hydroxylated m-HfO2 (-111) with 2.3/nm² terminal OH and 2.3/nm² bridging OH, subsequently modified by replacing OH with F (3.1/nm²), recoil ejection of HfF2 from the surface, 17.37 eV outward normal kick, whole HfF2 moiety with shared ligands, anchored by 5 Hf-O and 1 F-Hf bonds, Hf 1.85 Å below the highest atom, 1.31 nm² cell, 0 K, 1 trajectory by r2SCAN molecular dynamics (remark: may be off, as the trajectory didn't conserve energy well) => change in potential energy ΔU at t = 155.8 fs 12.51 eV, change in potential energy ΔU at t = 205.3 fs 13.03 eV, change in potential energy ΔU at t = 263.8 fs 13.39 eV
amorphous oxide of In and Zn in the atomic ratio 1:3, Zn atom (bonded to 3 O and 1 H; to 3 O without the defect; 1.66 Å from the defect) at an O vacancy with one H 3.0 Å away (charge -1; as H on metal; the missing O was bonded to 1 In and 3 Zn; the metals nearest to the vacant site are Zn at 1.4 Å, Zn at 1.5 Å, In at 2.1 Å, Zn at 2.5 Å and Zn at 3.2 Å) by DFT (r2SCAN) (remark: such values missed their lab check; a learned potential made the glass; it may ionize in a larger cell; metals trap two of the electrons, and in HSE06 such forms are almost never as stable as charge +1) => ⁶⁷Zn quadrupole coupling C_Q (eQV_zz/h) 44.8 MHz, ηQ 0.08
zinc-blende Al0.67Sc0.33N co-doped with 8.33% Zn on the cation sublattice and 8.33% O on the anion sublattice, zero stress, one Al28Sc16Zn4N44O4 special quasirandom structure (SQS) by DFT-LDA (remark: not checked against measurements) => unit-cell parameter a 4.506 angstrom
polar orthorhombic ZrO2 (space group 29) with cation-site Mg at 6.25% and compensating O vacancies on 3.12% of the O sublattice, (001) layer under equibiaxial strain of 0%, one Zr30Mg2O62 special quasi-random cell, domain-wall-free switching through Pbcm with oxygen displaced across the cation layers by DFT (PBEsol) (remark: not checked against measurements; the polar phase is strongly distorted; includes an atom's hop to another site) => energy barrier for polarization reversal 133.7 meV per formula unit, ΔE between final and initial polarization states, E_final − E_initial, with dopants kept on their original sites 19.3 meV per formula unit, half the switched polarization along c 71.7 μC cm⁻²
m-ZrO2, N_O–Ga_Zr complex, charge +3, spin 1/2, on the O site with 3 Zr at a mean 2.09 Å, about C1 symmetry, nucleus: Zr with 7 O at 2.07 to 2.31 Å, 3.26 Å from the atom with the most spin by r2SCAN on HSE06 geometries (remark: the isotropic part lacks core polarization; in a test radical the isotropic part was over 25% off the all-electron value) => ⁹¹Zr anisotropic hyperfine coupling constant b (A∥ = a + 2b) -3.40 MHz
CH3C(C)CH3 adsorbed on Al-terminated D023-ZrAl3(110) by optB88-vdW//rev-vdW-DF2 (remark: the same calculation in rev-vdW-DF2 missed its lab check) => reaction energy of formation from gaseous CH4 and gaseous H2 3.22 eV
clean Ni(111) single-crystal surface, ordered monolayer of the phosphonic acid C11H25O3P (R-PO(OH)2 → RPO3H* + ½ H2, R = undecyl), 3.85 × 10¹⁴ molecules/cm², 1 per cell by BEEF-vdW on rev-vdW-DF2 geometries (remark: not checked against measurements; uncertain by about 0.2 μB) => FM slab spin moment difference, coated minus uncoated 0.2 μB per molecule
O vacancy near the interface of SiO2 on polar 4H-SiC surfaces, 5.6 Å into the amorphous SiO2 from interface 2, the C face, (000-1), of 4H-SiC against SiO2, total charge 0, reaction: Si-Si + a free H atom → Si• + H-Si, or a bridge of H by HISS (remark: one path at one site in one model; not checked against measurements) => Ea (forward) 0.15 eV, barrier height for the reverse reaction 1.31 eV, reaction energy (negative = exothermic) -1.16 eV
bare α-Al2O3(0001), etch step *AlBr2 + HBr(g) → *AlBr2-Br + H (on 1 O) (HBr splitting its H-Br bond; once the site has reacted with 2 HBr), 1.37 nm² cell by r2SCAN+rVV10 (remark: the reference surface relaxed to a lower form; the site starts with other ligands than the equation's; charges from the smooth valence density) => Σq_Bader (gas-derived atoms, products adsorbed) 0.00 e
zincblende InSb (No. 216), Co_i center, Δμi = 0 for all elements, relative to the elemental phases by r2SCAN+rVV10 with HSE06 band edges (remark: an unsure finite-size correction; a lower state may be missing; not checked against measurements) => formation energy with the Fermi level at midgap 1.67 eV, q minimizing the formation energy E_f(q) at EF = Eg/2 above the VBM 1 e
hydroxylated wurtzite ZnO(0001) surface with 5.6 OH per nm² in bridge sites, surface O atom (bonded to 2 Zn, and to Ga of the adsorbate; 0.1 Å above the adsorbate-free surface's top heavy atom) beside the adsorbed product of the step O-H* + O-GaMe2* → (O)2GaMe* + CH4 (earlier: GaMe3 binds at O-H and loses Me as CH4), coverage = 0.92/nm2 by r2SCAN ΔSCF on r2SCAN+rVV10 geometries (remark: its lab check passed, but had no case like this; the slab has an unscreened polarization field; the product may have lower forms) => O 1s core-level shift from the substrate line (final-state part only) 0.04 eV
amorphous SiO2 surface with 4.1 OH groups per nm², band of the antisymmetric Si-C stretch of CH3 bonded to Si (mixed with the skeletal bend at Si bonded to two C and two O; rock of CH3 bonded to Si; one mode per cell) at the reacting site after the step O-H* + SiMe3(OMe) → O-SiMe2(OMe)* + CH4, supercell cross-section 1.5 nm² by DFT (PBEsol) (remark: one small patch, and a learned potential made the glass; the product may have lower forms) => average length of the stretching bonds 1.849 angstrom